Calculated properties

With DFT-r2SCAN, we obtain for Pt2Ru2GeSi3 (space group Pm) (+1.5% biaxial strain in the (001) plane) a volume of 14.7 Å³ per atom.
With rev-vdW-DF2, we obtain for ReSeTe (space group R3m, #160) a volume of 22.4 Å³ per atom.